First-principles data

Calculations on the 24 In atoms in amorphous InGaZnO4 of low density (5.53 g/cm³) (defect-free, quenched sample 5) with DFT-r2SCAN (remark: such values missed their lab check, which had only other elements; a learned potential made the glass) yield an overall mean magnitude of the ¹¹⁵In NMR quadrupolar coupling C_Q of 202 MHz, a mean abs(C_Q) of ¹¹⁵In (12 sites, In–O CN = 5) of 220 MHz and a mean abs(C_Q) of ¹¹⁵In (11 sites, In–O CN = 6) of 175 MHz.